Compound & Space group & Theory & Formation energy [eV per atom] \\
\hline
CaAlSiH & P3m1 & r²SCAN+rVV10 & -0.48 \\